First-principles data

InAlGaP3 (space group Cm) by LDA → energy of formation -0.4 eV per atom
ZrTi₃Si₄ (space group Pmm2) by PBE → density of states within about 0.2 eV of the Fermi level 0.494 states/eV per atom